- TiN(111), with a full layer of O in the places of the next N, and H on one O in three, carrying the product of Ru(chd)(CO)3 → Ru(chd)(CO)2* + CO, H2 adsorbed, supercell area of 0.93 nm²: r2SCAN+rVV10 Δμ per cell on adsorption (positive for positive end outward) 0.03 e Å, work function change ΔΦ on adsorption -0.04 eV, zero-point vibrational energy correction to E_ads 0.07 eV, molar entropy of adsorption (harmonic) at 250 °C and 1 bar -75 J/(mol K)
- pristine Co(0001), dimethylbis(methylcyclopentadienyl)hafnium adsorbed, supercell area of 1.47 nm²: RPBE//r2SCAN+rVV10 (remark: not checked against measurements) energy change on adsorption of the intact molecule (negative if bound) 1.66 eV
- pristine W(110), tricarbonyl(cycloheptatriene)molybdenum adsorbed on a full inhibitor layer of aniline (bound by aniline → C6H6N* + ½ H2; 2.7 per nm²), less one molecule per cell,, supercell area of 1.48 nm²: r2SCAN+rVV10 (remark: not checked against measurements) energy change on adsorption of the intact molecule (negative if bound) -1.41 eV
- bare Cu(111), reaction HfCp(NMe2)3 → Hf(C5H5)(NMe2)2* + NMe2* (HfCp(NMe2)3 = (cyclopentadienyl)tris(dimethylamido)hafnium) at a full inhibitor layer of isopropanol (bound by iPrOH → C3H7O* + ½ H2; 3.4 per nm²), less one molecule per cell,, 1.48 nm² cell: r2SCAN+rVV10 (remark: not checked against measurements; a lower path may exist; the inhibitors move aside, over an unknown barrier) transition-state level, with the zero of energy at the separated reactants 1.36 eV, surface reaction barrier starting from the adsorbed state 2.46 eV, increase in TS energy caused by the inhibitor, relative to the uninhibited surface, each at its best site 2.13 eV